Cu11MnSiO4(PO4)3 [No. 6] was studied in r2SCAN, where its E_form equals -1.36 eV per atom. Within r2SCAN+U, Ca10NiCr9O38(O2) [No. 5] is found to have a density ρ of 3.18 g/cm^3 and an energy relative to competing phases of 50 meV per atom. MgBe3Te4 [P63mc] was studied in r2SCAN+rVV10, where its volume equals 25.0 Å^3/atom. CsNbO3 [No. 99] was studied in r2SCAN+rVV10, where its bulk modulus K equals 74 GPa. As incorporated on the Se sublattice (As(Se)) in LuAgSe2 [No. 62] was studied in r2SCAN, against HSE06's band edges, where its acceptor level above the VBM equals 0.70 eV, its trap depth of the deepest defect level, relative to the nearest band edge equals 0.70 eV, its acceptor PL peak energy equals 1.59 eV and its defect capture barrier Eb (classical) equals 2.00 eV. VP2O7 [No. 4] was studied in r2SCAN+U, where its E_form equals -2.46 eV per atom. Within r2SCAN+rVV10, ZrPt2Sn3 [No. 224] is found to have an E_form of -0.71 eV per atom. LiY2CuSe4 [No. 31] was studied in r2SCAN, where its E_form equals -1.67 eV per atom.